DFT results

Al-terminated θ-CuAl2(110) / 7 atomic planes of Ti-terminated rock-salt TiN(111) / Al-terminated θ-CuAl2(110) junction, stack listed bottom to top, 7:19:7 surface unit cells, maximum strain 1.8%, twist between close-packed rows of successive crystals 10° then 10° | RPBE (remark: the same calculation in r2SCAN missed its lab check; an idealized interface; a lead's crystal is distorted beside the interface) | lower-interface work of adhesion, CuAl2/TiN: 2.64 J/m2